DFT results

LiSi8 (P-6m2)
functional: r2SCAN
maximum zone-center phonon frequency without the nonanalytic correction: 487 cm⁻¹
lowest optic-mode frequency ω_opt,min: 95 cm⁻¹
RMS phonon frequency: 331 cm⁻¹